Relaxed structures from a DFT study of Mn on Ga's site at the threading edge (a-type) dislocation in GaN (P63mc)

They can include metastable forms and reference structures, such as a clean host or a free molecule. Learned potentials proposed many of the starting structures, and made any amorphous part.

The defect in the dipole's cell (Ga339MnN340, charge -2, net moment 6 μB), relaxed in r2SCAN:
680
Lattice="27.1075 0 -0.0001 1.6682 27.6389 -0.0003 0 0 10.3674" pbc="T T T"
Ga 19.464 0.184 0
Ga 22.82 0.214 0.001
Ga 16.093 0.305 0.004
Ga 26.219 0.365 0.001
Ga 2.521 0.548 0.002
Ga 12.696 0.505 0.002
Ga 5.926 0.714 0.005
Ga 9.294 0.701 0.005
Ga 17.832 2.94 -0.001
Ga 21.142 2.9 -0.001
Ga 14.488 3.078 -0.001
Ga 4.138 3.302 0
Ga 11.089 3.29 0
Ga 7.616 3.496 0.017
Ga 18.034 8.431 -0.001
Ga 21.159 8.381 0
Ga 24.292 8.419 -0.001
Ga 19.63 11.176 0
Ga 22.703 11.162 0
Ga 16.589 11.309 -0.001
Ga 25.758 11.271 -0.001
Ga 13.757 17.243 0
Ga 4.541 17.356 0
Ga 7.626 17.416 0.001
Ga 10.71 17.377 0.001
Ga 23.948 19.666 0.006
Ga 2.906 20.071 0.001
Ga 12.332 20.111 0.002
Ga 6.046 20.163 0.001
Ga 9.197 20.176 0.002
Ga 24.79 22.509 0.015
Ga 17.484 22.581 0.001
Ga 28.151 22.709 0
Ga 4.343 22.85 0
Ga 14.143 22.784 0.001
Ga 7.612 22.915 0.001
Ga 10.87 22.893 0.001
Ga 19.412 25.147 0.005
Ga 22.8 25.085 0.002
Ga 26.267 25.265 0.001
Ga 15.977 25.368 0.002
Ga 2.569 25.451 0.001
Ga 5.938 25.596 0.001
Ga 9.266 25.639 0.002
Ga 12.596 25.559 0.002
Ga 21.202 19.252 0.107
N 5.485 6.125 1.944
N 9.761 6.138 1.943
N 18.038 8.441 1.948
N 21.159 8.386 1.948
N 24.288 8.426 1.947
N 14.955 8.584 1.945
N 27.387 8.56 1.944
N 3.296 8.79 1.93
N 11.953 8.81 1.929
N 6.17 9.131 1.898
N 9.082 9.14 1.897
N 19.636 11.189 1.94
N 22.699 11.174 1.939
N 16.601 11.329 1.941
N 25.746 11.288 1.939
N 1.635 11.515 1.937
N 13.613 11.55 1.938
N 4.588 11.792 1.925
N 10.663 11.809 1.925
N 7.625 11.921 1.914
N 21.171 13.928 1.928
N 24.196 14.002 1.929
N 18.159 14.058 1.933
N 15.188 14.305 1.94
N 27.171 14.251 1.937
N 3.045 14.496 1.935
N 12.206 14.525 1.937
N 6.087 14.642 1.933
N 9.165 14.65 1.933
N 19.695 16.744 1.917
N 22.673 16.676 1.906
N 25.604 16.979 1.931
N 16.761 17.057 1.939
N 1.486 17.218 1.938
N 13.764 17.262 1.941
N 4.535 17.369 1.941
N 7.625 17.426 1.942
N 10.715 17.39 1.942
N 21.218 19.465 1.915
N 23.953 19.71 1.922
N 18.43 19.791 1.933
N 26.935 19.924 1.932
N 15.416 19.986 1.94
N 2.911 20.075 1.943
N 12.328 20.115 1.947
N 6.047 20.163 1.947
N 9.196 20.177 1.949
N 19.467 0.161 1.969
N 22.82 0.185 1.97
N 16.097 0.273 1.97
N 26.217 0.329 1.965
N 2.516 0.507 1.965
N 12.699 0.469 1.968
N 5.927 0.695 1.974
N 9.292 0.684 1.975
N 17.835 2.92 1.964
N 21.142 2.882 1.963
N 24.462 2.934 1.963
N 14.495 3.048 1.965
N 0.719 3.069 1.962
N 11.102 3.246 1.969
N 4.125 3.255 1.968
N 7.614 3.517 1.995
N 19.529 5.63 1.957
N 22.772 5.628 1.957
N 16.285 5.709 1.957
N 26.031 5.705 1.956
N 2.208 5.861 1.956
N 13.022 5.866 1.957
N 24.763 22.483 1.966
N 17.504 22.564 1.968
N 28.146 22.686 1.956
N 4.343 22.833 1.956
N 14.147 22.768 1.96
N 7.611 22.901 1.958
N 10.87 22.881 1.959
N 19.398 25.119 1.979
N 22.829 25.058 1.982
N 26.274 25.231 1.965
N 15.971 25.339 1.967
N 2.57 25.417 1.961
N 12.593 25.537 1.966
N 5.937 25.572 1.964
N 9.264 25.619 1.966
N 21.1 22.29 2.078
Ga 19.193 21.538 2.546
Ga 19.479 2.01 2.593
Ga 22.809 2.03 2.593
Ga 16.135 2.118 2.593
Ga 26.175 2.165 2.593
Ga 2.468 2.346 2.595
Ga 12.75 2.313 2.595
Ga 5.913 2.571 2.597
Ga 9.313 2.563 2.597
Ga 21.149 4.723 2.592
Ga 17.884 4.762 2.592
Ga 24.422 4.774 2.592
Ga 0.617 4.904 2.591
Ga 14.6 4.889 2.59
Ga 3.965 5.097 2.593
Ga 11.266 5.093 2.593
Ga 7.602 5.462 2.619
Ga 16.444 7.548 2.593
Ga 19.58 7.468 2.594
Ga 22.736 7.466 2.593
Ga 25.886 7.542 2.592
Ga 1.886 7.686 2.589
Ga 13.355 7.694 2.589
Ga 4.889 7.894 2.577
Ga 10.365 7.903 2.577
Ga 7.63 8.154 2.646
Ga 21.163 10.218 2.593
Ga 18.078 10.275 2.593
Ga 24.256 10.258 2.592
Ga 15.035 10.423 2.591
Ga 27.317 10.395 2.59
Ga 3.21 10.618 2.585
Ga 12.044 10.639 2.585
Ga 6.149 10.907 2.579
Ga 9.107 10.915 2.578
Ga 19.633 13.013 2.589
Ga 22.702 12.996 2.588
Ga 25.75 13.116 2.588
Ga 16.605 13.163 2.59
Ga 1.629 13.352 2.587
Ga 13.628 13.39 2.588
Ga 4.606 13.602 2.587
Ga 10.651 13.619 2.588
Ga 7.628 13.712 2.587
Ga 21.168 15.736 2.581
Ga 24.214 15.818 2.581
Ga 18.147 15.883 2.584
Ga 27.169 16.091 2.585
Ga 15.2 16.151 2.588
Ga 3.051 16.323 2.589
Ga 12.205 16.353 2.591
Ga 6.094 16.458 2.591
Ga 9.162 16.467 2.591
Ga 22.648 18.479 2.558
Ga 19.74 18.563 2.569
Ga 25.512 18.825 2.579
Ga 16.863 18.91 2.587
Ga 1.409 19.054 2.587
Ga 13.838 19.101 2.59
Ga 4.5 19.198 2.59
Ga 10.748 19.22 2.592
Ga 7.624 19.254 2.591
Ga 23.082 21.423 2.604
Ga 26.524 21.725 2.576
Ga 15.765 21.801 2.574
Ga 2.73 21.899 2.584
Ga 12.479 21.945 2.587
Ga 5.994 21.994 2.588
Ga 9.235 22.01 2.59
Ga 21.1 24.147 2.589
Ga 24.592 24.307 2.588
Ga 17.635 24.394 2.584
Ga 28.02 24.511 2.587
Ga 14.24 24.604 2.588
Ga 4.286 24.667 2.589
Ga 7.61 24.741 2.591
Ga 10.911 24.721 2.591
Ga 22.809 26.914 2.596
Ga 19.43 26.975 2.587
Ga 26.216 27.066 2.593
Ga 2.52 27.25 2.593
Ga 16.025 27.179 2.592
Ga 5.924 27.421 2.592
Ga 12.625 27.387 2.592
Ga 9.275 27.474 2.594
N 24.424 4.792 4.55
N 16.449 7.544 4.538
N 19.582 7.469 4.541
N 22.736 7.468 4.54
N 25.882 7.54 4.537
N 1.875 7.677 4.529
N 13.368 7.683 4.529
N 4.877 7.872 4.513
N 10.378 7.881 4.513
N 7.632 8.146 4.52
N 21.163 10.21 4.534
N 24.259 10.247 4.533
N 18.074 10.263 4.534
N 15.032 10.404 4.532
N 27.322 10.377 4.531
N 3.216 10.596 4.526
N 12.041 10.618 4.527
N 6.143 10.924 4.498
N 9.115 10.935 4.497
N 19.625 12.996 4.527
N 22.707 12.98 4.526
N 16.593 13.142 4.529
N 25.766 13.094 4.526
N 1.647 13.327 4.529
N 13.615 13.367 4.531
N 4.615 13.594 4.521
N 10.646 13.612 4.521
N 7.629 13.71 4.517
N 21.165 15.712 4.511
N 24.234 15.787 4.512
N 18.134 15.861 4.519
N 15.189 16.125 4.532
N 27.19 16.059 4.526
N 3.064 16.307 4.53
N 12.197 16.338 4.532
N 6.099 16.449 4.53
N 9.159 16.458 4.53
N 22.678 18.422 4.472
N 19.723 18.532 4.491
N 25.543 18.771 4.513
N 16.858 18.88 4.53
N 1.421 19.035 4.533
N 13.834 19.083 4.538
N 4.505 19.191 4.537
N 7.626 19.249 4.539
N 10.746 19.212 4.539
N 23.281 21.385 4.545
N 19.055 21.566 4.542
N 26.564 21.731 4.544
N 15.732 21.804 4.544
N 2.74 21.907 4.546
N 12.471 21.949 4.548
N 5.996 22.001 4.547
N 9.233 22.015 4.548
N 19.479 2.039 4.558
N 22.81 2.056 4.557
N 16.131 2.157 4.556
N 26.176 2.198 4.554
N 12.746 2.35 4.56
N 2.469 2.382 4.558
N 5.906 2.565 4.568
N 9.318 2.555 4.569
N 21.15 4.74 4.55
N 17.883 4.78 4.551
N 0.625 4.928 4.55
N 14.59 4.912 4.551
N 4.009 5.126 4.562
N 11.219 5.12 4.562
N 7.611 5.327 4.605
N 21.05 24.241 4.582
N 24.597 24.342 4.562
N 17.61 24.441 4.558
N 28.024 24.543 4.553
N 14.231 24.628 4.555
N 4.288 24.689 4.553
N 10.908 24.735 4.555
N 7.609 24.756 4.554
N 22.807 26.941 4.569
N 19.416 27.038 4.557
N 26.22 27.102 4.558
N 16.016 27.221 4.559
N 2.523 27.286 4.556
N 5.922 27.44 4.559
N 12.622 27.407 4.56
N 9.273 27.486 4.561
Ga 6.192 9.114 5.132
Ga 9.065 9.125 5.131
Ga 23.958 19.676 5.134
Ga 24.77 22.483 5.141
Ga 19.462 0.186 5.188
Ga 22.815 0.205 5.185
Ga 16.086 0.316 5.187
Ga 26.217 0.363 5.185
Ga 2.521 0.549 5.185
Ga 12.691 0.51 5.186
Ga 5.924 0.71 5.184
Ga 9.295 0.698 5.184
Ga 17.831 2.941 5.183
Ga 21.142 2.9 5.184
Ga 24.463 2.956 5.182
Ga 0.726 3.102 5.181
Ga 14.484 3.082 5.181
Ga 4.144 3.305 5.18
Ga 11.082 3.295 5.179
Ga 7.615 3.478 5.18
Ga 19.527 5.636 5.182
Ga 22.775 5.636 5.181
Ga 16.272 5.717 5.179
Ga 26.043 5.715 5.178
Ga 2.256 5.875 5.171
Ga 12.97 5.879 5.17
Ga 5.699 6.17 5.16
Ga 9.533 6.182 5.156
Ga 18.033 8.432 5.183
Ga 21.159 8.381 5.183
Ga 24.293 8.418 5.183
Ga 27.398 8.543 5.181
Ga 14.945 8.565 5.181
Ga 3.32 8.752 5.176
Ga 11.931 8.77 5.176
Ga 19.63 11.177 5.184
Ga 22.703 11.162 5.183
Ga 16.59 11.31 5.183
Ga 25.759 11.269 5.182
Ga 1.651 11.486 5.178
Ga 13.6 11.521 5.179
Ga 4.599 11.773 5.17
Ga 10.655 11.791 5.17
Ga 7.627 11.901 5.168
Ga 21.169 13.914 5.181
Ga 18.148 14.043 5.182
Ga 24.209 13.983 5.181
Ga 27.191 14.223 5.178
Ga 15.173 14.281 5.18
Ga 3.059 14.475 5.179
Ga 12.195 14.505 5.181
Ga 6.093 14.626 5.178
Ga 9.161 14.635 5.179
Ga 19.688 16.727 5.181
Ga 22.684 16.651 5.177
Ga 16.754 17.039 5.18
Ga 25.62 16.952 5.171
Ga 1.495 17.198 5.18
Ga 13.759 17.244 5.184
Ga 4.541 17.357 5.183
Ga 7.627 17.417 5.183
Ga 10.712 17.377 5.184
Ga 18.449 19.774 5.186
Ga 26.924 19.911 5.176
Ga 15.43 19.975 5.186
Ga 2.908 20.072 5.182
Ga 12.335 20.11 5.186
Ga 6.047 20.163 5.184
Ga 9.198 20.176 5.185
Ga 17.442 22.602 5.184
Ga 28.149 22.707 5.171
Ga 4.343 22.849 5.181
Ga 14.142 22.785 5.181
Ga 7.613 22.914 5.183
Ga 10.871 22.893 5.184
Ga 22.81 25.064 5.201
Ga 19.358 25.199 5.202
Ga 26.264 25.259 5.185
Ga 15.962 25.378 5.187
Ga 2.568 25.451 5.184
Ga 5.937 25.595 5.184
Ga 9.265 25.638 5.185
Ga 12.593 25.559 5.184
Ga 21.24 19.248 5.3
Ga 20.669 22.475 5.313
N 26.219 0.332 7.148
N 2.521 0.514 7.149
N 17.832 2.924 7.148
N 21.142 2.884 7.147
N 24.463 2.933 7.146
N 0.727 3.072 7.145
N 14.482 3.06 7.147
N 4.144 3.262 7.149
N 19.526 5.63 7.141
N 22.775 5.628 7.141
N 16.269 5.711 7.142
N 26.045 5.705 7.141
N 2.255 5.863 7.141
N 12.97 5.872 7.142
N 9.56 6.141 7.149
N 18.034 8.441 7.132
N 21.159 8.386 7.132
N 24.292 8.424 7.131
N 14.945 8.582 7.129
N 27.397 8.556 7.128
N 3.317 8.777 7.116
N 11.93 8.797 7.116
N 6.137 9.181 7.055
N 9.115 9.192 7.053
N 19.635 11.19 7.124
N 22.699 11.174 7.123
N 16.601 11.329 7.125
N 25.747 11.285 7.123
N 1.637 11.508 7.12
N 13.612 11.546 7.121
N 4.572 11.809 7.103
N 10.679 11.827 7.103
N 7.625 11.933 7.099
N 21.171 13.933 7.112
N 24.196 14 7.113
N 18.161 14.063 7.117
N 27.175 14.24 7.119
N 15.188 14.303 7.123
N 3.04 14.499 7.118
N 12.212 14.53 7.119
N 6.085 14.646 7.116
N 9.167 14.655 7.116
N 22.676 16.682 7.094
N 19.697 16.764 7.102
N 25.618 16.955 7.11
N 16.758 17.055 7.12
N 1.489 17.214 7.121
N 13.764 17.262 7.125
N 4.536 17.37 7.124
N 7.626 17.428 7.125
N 10.716 17.391 7.126
N 21.234 19.506 7.098
N 24.014 19.63 7.073
N 18.407 19.797 7.109
N 26.954 19.918 7.119
N 15.405 19.987 7.126
N 2.921 20.076 7.126
N 12.324 20.116 7.13
N 6.05 20.163 7.131
N 9.195 20.177 7.132
N 24.863 22.495 7.12
N 17.409 22.589 7.139
N 28.179 22.696 7.131
N 4.351 22.835 7.138
N 14.122 22.774 7.14
N 7.612 22.901 7.14
N 10.863 22.881 7.141
N 26.277 25.232 7.15
N 2.574 25.422 7.145
N 12.588 25.538 7.149
N 5.937 25.571 7.147
N 9.262 25.615 7.149
N 19.462 0.164 7.156
N 22.816 0.18 7.152
N 16.08 0.297 7.152
N 12.689 0.481 7.152
N 5.923 0.682 7.155
N 9.292 0.671 7.156
N 11.08 3.255 7.15
N 7.615 3.456 7.168
N 5.673 6.132 7.15
N 20.697 22.421 7.179
N 22.817 25.034 7.165
N 19.339 25.185 7.16
N 15.95 25.357 7.15
Ga 22.641 18.487 7.746
Ga 19.747 18.598 7.748
Ga 19.479 2.013 7.778
Ga 22.808 2.029 7.777
Ga 16.125 2.134 7.779
Ga 26.178 2.168 7.777
Ga 12.74 2.325 7.779
Ga 2.476 2.353 7.778
Ga 5.911 2.544 7.786
Ga 9.315 2.535 7.786
Ga 21.149 4.724 7.776
Ga 17.877 4.766 7.776
Ga 24.428 4.774 7.775
Ga 0.639 4.907 7.772
Ga 14.575 4.897 7.772
Ga 4.028 5.103 7.766
Ga 11.2 5.099 7.764
Ga 7.615 5.327 7.828
Ga 16.437 7.549 7.777
Ga 19.578 7.469 7.777
Ga 22.738 7.466 7.777
Ga 25.892 7.541 7.776
Ga 1.899 7.684 7.774
Ga 13.341 7.695 7.775
Ga 4.923 7.898 7.766
Ga 10.328 7.907 7.764
Ga 21.163 10.219 7.776
Ga 18.077 10.276 7.777
Ga 24.256 10.258 7.776
Ga 15.035 10.422 7.775
Ga 27.317 10.392 7.775
Ga 3.212 10.612 7.768
Ga 12.043 10.635 7.768
Ga 6.127 10.959 7.769
Ga 9.129 10.968 7.769
Ga 19.633 13.015 7.773
Ga 22.701 12.997 7.772
Ga 25.75 13.114 7.772
Ga 16.607 13.165 7.773
Ga 1.632 13.345 7.77
Ga 13.628 13.388 7.771
Ga 4.6 13.614 7.773
Ga 10.658 13.632 7.774
Ga 7.628 13.726 7.772
Ga 21.166 15.743 7.764
Ga 24.215 15.815 7.767
Ga 18.151 15.892 7.767
Ga 15.199 16.148 7.772
Ga 27.181 16.075 7.77
Ga 3.054 16.324 7.774
Ga 12.207 16.356 7.775
Ga 6.095 16.461 7.775
Ga 9.163 16.471 7.775
Ga 25.562 18.777 7.769
Ga 16.851 18.904 7.771
Ga 1.428 19.049 7.772
Ga 13.831 19.099 7.775
Ga 4.506 19.198 7.774
Ga 10.746 19.22 7.776
Ga 7.626 19.254 7.775
Ga 23.532 21.303 7.84
Ga 19.026 21.57 7.786
Ga 26.608 21.727 7.765
Ga 15.719 21.807 7.772
Ga 2.75 21.9 7.769
Ga 12.466 21.946 7.772
Ga 5.997 21.994 7.772
Ga 9.232 22.01 7.774
Ga 21.023 24.2 7.81
Ga 24.599 24.311 7.777
Ga 17.606 24.413 7.776
Ga 28.028 24.518 7.772
Ga 14.23 24.607 7.774
Ga 4.288 24.668 7.773
Ga 7.609 24.74 7.775
Ga 10.908 24.72 7.775
Ga 22.804 26.907 7.78
Ga 19.407 27.009 7.789
Ga 26.218 27.069 7.776
Ga 16.015 27.193 7.779
Ga 2.523 27.255 7.776
Ga 5.922 27.416 7.777
Ga 12.623 27.384 7.778
Ga 9.274 27.466 7.778
Ga 7.629 8.467 7.875
N 19.48 2.041 9.742
N 22.814 2.063 9.74
N 16.132 2.153 9.742
N 26.177 2.2 9.737
N 12.749 2.347 9.743
N 2.467 2.382 9.741
N 21.15 4.741 9.733
N 17.883 4.78 9.733
N 24.424 4.794 9.732
N 0.623 4.927 9.729
N 14.594 4.909 9.731
N 3.996 5.119 9.723
N 11.235 5.111 9.723
N 16.45 7.544 9.721
N 19.582 7.469 9.724
N 22.736 7.468 9.724
N 25.881 7.542 9.72
N 1.873 7.677 9.712
N 13.369 7.682 9.713
N 4.875 7.876 9.691
N 10.38 7.883 9.689
N 7.63 8.168 9.66
N 21.163 10.21 9.718
N 24.259 10.248 9.717
N 18.074 10.262 9.718
N 15.031 10.403 9.716
N 27.321 10.378 9.715
N 3.215 10.599 9.707
N 12.04 10.618 9.707
N 6.142 10.914 9.687
N 9.115 10.922 9.687
N 19.625 12.995 9.71
N 22.707 12.98 9.709
N 16.591 13.139 9.713
N 25.764 13.096 9.71
N 1.646 13.328 9.712
N 13.613 13.365 9.714
N 4.615 13.592 9.706
N 10.643 13.608 9.707
N 7.629 13.706 9.701
N 21.164 15.712 9.693
N 24.23 15.793 9.697
N 18.128 15.853 9.702
N 15.182 16.118 9.715
N 27.187 16.061 9.711
N 3.064 16.306 9.714
N 12.194 16.336 9.716
N 6.099 16.448 9.714
N 9.158 16.457 9.714
N 22.666 18.441 9.659
N 19.701 18.515 9.666
N 25.533 18.777 9.704
N 16.837 18.86 9.712
N 1.42 19.035 9.717
N 13.827 19.081 9.722
N 4.504 19.19 9.722
N 7.624 19.249 9.723
N 10.743 19.211 9.724
N 23.308 21.403 9.716
N 18.994 21.514 9.739
N 26.568 21.735 9.732
N 15.722 21.806 9.74
N 2.74 21.908 9.732
N 12.467 21.95 9.735
N 5.995 22.001 9.732
N 9.232 22.015 9.733
N 24.603 24.349 9.743
N 17.622 24.432 9.746
N 28.026 24.544 9.736
N 14.232 24.628 9.741
N 4.289 24.689 9.737
N 10.908 24.736 9.739
N 7.61 24.756 9.738
N 22.822 26.964 9.748
N 26.223 27.107 9.741
N 16.018 27.217 9.745
N 2.524 27.287 9.739
N 5.923 27.441 9.744
N 12.622 27.408 9.746
N 9.274 27.488 9.745
N 5.906 2.569 9.757
N 9.319 2.559 9.758
N 7.613 5.344 9.781
N 21.092 24.284 9.754
N 19.416 27.029 9.756
Mn 21.058 22.239 10.328
Ga 24.465 2.959 10.366
Ga 0.725 3.103 10.365
Ga 19.527 5.636 10.365
Ga 22.774 5.636 10.364
Ga 16.275 5.716 10.361
Ga 26.042 5.716 10.361
Ga 2.245 5.874 10.354
Ga 12.984 5.875 10.354
Ga 5.626 6.159 10.362
Ga 9.619 6.168 10.364
Ga 27.396 8.544 10.365
Ga 14.947 8.565 10.366
Ga 3.314 8.757 10.36
Ga 11.936 8.773 10.359
Ga 6.184 9.102 10.356
Ga 9.071 9.11 10.355
Ga 1.651 11.488 10.363
Ga 13.599 11.52 10.363
Ga 4.599 11.771 10.362
Ga 10.654 11.787 10.363
Ga 7.626 11.896 10.357
Ga 21.169 13.915 10.364
Ga 18.146 14.039 10.365
Ga 24.207 13.987 10.365
Ga 27.19 14.225 10.363
Ga 15.171 14.277 10.364
Ga 3.06 14.474 10.365
Ga 12.193 14.503 10.366
Ga 6.094 14.624 10.364
Ga 9.16 14.633 10.365
Ga 19.682 16.72 10.36
Ga 22.678 16.66 10.357
Ga 16.747 17.031 10.364
Ga 25.617 16.954 10.363
Ga 1.494 17.198 10.366
Ga 18.424 19.768 10.361
Ga 26.923 19.911 10.364
Ga 15.424 19.974 10.366
